Calculated properties

Task: estimate the r2SCAN on HSE06 geometries result for the vacancy–B complex (V_N–B_Al) in AlN (charge 0, spin 1/2, about Cs symmetry, nucleus: Al with 4 N at 1.88 to 1.94 Å, 3.01 Å from the atom with the most spin).
Answer: e²qQ/h of ²⁷Al 3.06 MHz and ∫(ρ↑ − ρ↓) dV over the atom's Voronoi cell 0.007 electrons